Within r²SCAN with semicore states, an O atom (bonded to 1 In, 1 Ga and 2 Zn at 1.87 to 2.24 Å) in melt-quenched amorphous InGaZnO4 (quench rate 3 K/ps) (quenched sample no. 3, free of defects) (remark: such values missed their lab check; a learned potential made the glass) is found to have a quadrupole coupling C_Q of ¹⁷O of -3.47 MHz.